Calculated properties

RhNiAl2 (Fm-3m), (110) surface, 8.3 Å film / HSE03+SOC / calculated band gap 0.00 eV
Ta2NbSi2 (P4/mbm) / HSE06 / calculated band gap 0.00 eV
Zr2CoNiGe2 (P-4m2) / AM05 / calculated band gap 0.00 eV
RuPtP (F-43m), (110) slab, 3.9 Å thick / HSE06 / calculated band gap 0.00 eV
MgAg8In2 (C2/m), (100) slab, 21.5 Å thick / vdW-DF-C09 / calculated band gap 0.00 eV
TiSTe (R-3m) / MS-PBEl / calculated band gap 0.00 eV
HgGa2Se2, thin film exposing the (010) face, thickness ≈ 9 Å, indexed as {11-20} in the underlying hexagonal cell, Te substituted for the outermost Se / HSE06 / calculated band gap 1.18 eV
Sr6SiSn2 (P-62m), (10-10) surface, 7.5 Å film / LDA / calculated band gap 0.00 eV
CaPb2Te3, thin film exposing the (010) face, ~10 Å thick, outermost Ca replaced by Ba / HISS / calculated band gap 1.60 eV
AuIn3, thin film exposing the (100) face, ~10 Å thick, outermost In replaced by Ag / HSE06 / calculated band gap 0.00 eV
HfZr2Se3Te3 (Cm) / optB86b-vdW / calculated band gap 0.00 eV
KAg2VO4 (I-42m) / r2SCAN / calculated band gap 1.48 eV
TiMo2S5Se (Cm), 2D form, 2 monolayers / r2SCAN (remark: doubtful: the gap is so narrow that the bands may be crossed or inverted) / calculated band gap 0.13 eV
Pb4S2SeTe (C2/m) / LDA / calculated band gap 0.48 eV
Sr2CaAsPO8 (R3m) / GW (G0W0 from r2SCAN) / calculated band gap 7.64 eV
Pt6Ag5 (C2/m) / HSE12 / calculated band gap 0.00 eV
Sr4BiSbO (Cmcm) / HSE06 / calculated band gap 1.49 eV
FePt2Ni8 (C2/m), (100) slab, 12.3 Å thick / HSE06 / calculated band gap 0.00 eV
Zr2PdAl, thin film exposing the (110) face, ~11 Å thick, outermost Al replaced by Ga / r2SCAN / calculated band gap 0.00 eV
Au3Al2 (Pnma), (100) slab, 11.9 Å thick / r2SCAN / calculated band gap 0.00 eV
ZnSe (R3m), (11-20) slab, 4.0 Å thick / r2SCAN / calculated band gap 3.08 eV [experimental value: bulk ZnSe (F-43m): band gap = 2.6 eV (0 K)]
Hf3Si (Pm-3m), (111) slab, 9.7 Å thick / HSE06 / calculated band gap 0.00 eV
hexagonal UPt3 / HSE06 / calculated band gap 0.00 eV [experimental value: band gap = 0 eV (a metal, no gap)]
η-AuSn4 (Ccce), (010) surface, 17.6 Å film / HSEsol / calculated band gap 0.00 eV
CuBiO2 (C2/m), (010) slab, 5.4 Å thick / AM05 / calculated band gap 1.07 eV
Y2ScGaC2O2 (P2/m) / PBEsol / calculated band gap 0.38 eV
Ca2Mg3La (P4/mmm) / r2SCAN / calculated band gap 0.00 eV
Hf2Pt2AlSb (I-42d) / HLE16 / calculated band gap 0.82 eV
Ba2CuP2O8 (C2/m), (001) slab, 6.6 Å thick / HISS (remark: not the ground state) / calculated band gap 4.73 eV
Sr6MgAg, thin film exposing the (100) face, ~9 Å thick ({110} of the parent tetragonal lattice), outermost Mg replaced by In / BEEF-vdW / calculated band gap 0.00 eV
BaGdO2 (R-3m), (11-20) surface, 3.5 Å film / HSE06 / calculated band gap 0.00 eV
ZrTiAs (I4/mmm) / HSEsol / calculated band gap 0.00 eV